Simulation summary

Calculations on Ca₂P₂O₇ (space group C2/c, #15) with r2SCAN+rVV10 yield a shear modulus of 46 GPa and a Young's modulus of 117 GPa.

Calculations on Ag₂HgSnSeS₃ (space group Cm, #8) with r2SCAN+rVV10 yield a shear modulus of 12 GPa and a Young's modulus of 34 GPa.

Calculations on RbBaTaO₄ (space group P4/nmm, #129) with r2SCAN meta-GGA yield a shear modulus of 48 GPa and a Young's modulus of 122 GPa.

Calculations on Sr₄As₂Se (space group I4̄2d, #122) with r2SCAN meta-GGA yield a shear modulus of 25 GPa and a Young's modulus of 61 GPa.

With r2SCAN meta-GGA, we obtain for MoAlSi (space group P3₂12, #153) a shear modulus of 132 GPa and a Young's modulus of 322 GPa.

With r2SCAN meta-GGA, we obtain for Ru₂NbIn (space group Fm3̄m, #225) a shear modulus of 111 GPa and a Young's modulus of 288 GPa.

With r2SCAN+rVV10, we obtain for MgW₂N₄ (space group R3̄m, #166) a shear modulus of 94.7 GPa and a Young's modulus of 240 GPa.

Calculations on AmF2 (space group Pnma) with r2SCAN meta-GGA yield a shear modulus of 21 GPa and a Young's modulus of 57 GPa.

With r2SCAN+rVV10, we obtain for ordered CuTe₀.₅S₁.₅ (space group Cc, #9) a shear modulus of 23 GPa and a Young's modulus of 60 GPa.

With r2SCAN meta-GGA, we obtain for La₂Mn₃O₉ (space group C2/m, #12) a shear modulus of 116 GPa and a Young's modulus of 291 GPa.

With r2SCAN meta-GGA, we obtain for GdScAl₂O₆ (space group Pmc2₁, #26) a shear modulus of 122 GPa and a Young's modulus of 308 GPa.

With r2SCAN+rVV10, we obtain for La2MgSnO6 (space group P21/c) a shear modulus of 80 GPa and a Young's modulus of 204 GPa.

With r2SCAN meta-GGA, we obtain for Ni₂Pd₄Pt₃ (space group I4mm, #107) a shear modulus of 81 GPa and a Young's modulus of 217 GPa.

With r2SCAN+rVV10, we obtain for Pb₅La₂S₈ (space group C2/m, #12) a shear modulus of 29 GPa and a Young's modulus of 75 GPa.

Calculations on BaPdPt2 (space group R-3m) with r2SCAN meta-GGA yield a shear modulus of 46 GPa and a Young's modulus of 123 GPa.

With r2SCAN meta-GGA, we obtain for LiAuAl₂ (space group Fm3̄m, #225) a shear modulus of 30 GPa and a Young's modulus of 82 GPa.